First-principles data

Crystal & Space group & System & Functional & Remark & Result \\
\hline
gaseous AsH2(SiH3)⁻ & - & doublet, anion of: (silyl)arsine & ωB97X-D3(BJ) & the ion is at best metastable & As(center)–H(ligand) distance 1.522 angstrom; As-Si internuclear distance 2.689 angstrom; H-As-H bond angle 92 deg; H–As–Si angle 95 deg \\
BH3(ads) on Si0.5Ge0.5(100)-(2×1)-H, with two H per dimer, one on each atom & - & coverage 0.82 × 10¹⁴ cm⁻², molecular state & ωB97M-V//r²SCAN+rVV10 & not checked against measurements; one random arrangement of the alloy; counts from the monomer, though the vapour can be largely dimers & electronic adsorption energy ΔE_ads, exothermic negative -0.71 eV \\
isolated neutral H–Mn diatomic system & - & lowest electronic state identified & scalar-relativistic r²SCAN & - & splitting between the two lowest-energy electron configurations found (R = 0.6 Å) 0.86 eV; splitting between the two lowest-energy electron configurations found (R = 0.7 Å) 0.89 eV; splitting between the two lowest-energy electron configurations found (R = 0.8 Å) 0.87 eV; splitting between the two lowest-energy electron configurations found (R = 0.9 Å) 0.83 eV; splitting between the two lowest-energy electron configurations found (R = 1 Å) 0.80 eV; splitting between the two lowest-energy electron configurations found (R = 1.1 Å) 0.78 eV \\
gas-phase reaction CH2CHCHO → CH2CH + HCO & - & - & a collision-limit estimate on ωB97M(2)//PBE0-D3(BJ) with Lindemann falloff & not checked against measurements & log10(k_max / s⁻¹) at 300 °C in 100 Pa N2, with k_max an upper bound on the rate constant -18.6 \\
SnCl4 adsorbed on TiN(111), with a full layer of NH in the places of the next N & - & coverage 1.08 per nm², intact & vdW-DF2 & not checked against measurements; an idealized termination; at best metastable, as a reacted form is lower in r2SCAN+rVV10 & electronic adsorption energy ΔE_ads, exothermic negative -1.92 eV \\
isolated neutral Ga–Zr diatomic system & - & lowest electronic state found, relative to the separated-atom limit & scalar-relativistic Hartree-Fock & not checked against measurements & E_int at R = 0.3 Å 7961.9 eV; E_int at R = 0.35 Å 5369.3 eV; E_int at R = 0.4 Å 3730.2 eV; E_int at R = 0.45 Å 2658.5 eV; E_int at R = 0.5 Å 1958.1 eV; E_int at R = 0.6 Å 1072.8 eV \\
SrCu2Ga & R-3m & - & DFT-PBEsol & not checked against measurements & ρ₀λ product along a (constant mean free path approximation) 9.09 ×10⁻¹⁶ Ω m²; resistivity–mean free path product for transport along c, constant-λ approximation 34.3 ×10⁻¹⁶ Ω m²; direction-averaged ρ₀λ product (constant mean free path approximation) 12.0 ×10⁻¹⁶ Ω m² \\
gas-phase dissociative ionization e⁻ + SiH2MeCl → SiH2Me + Cl⁺ + 2 e⁻ & - & - & PBE0-D3(BJ)//ωB97X-D3(BJ) & not checked against measurements & minimum energy thermochemically required for the reaction at 0 K 17.67 eV \\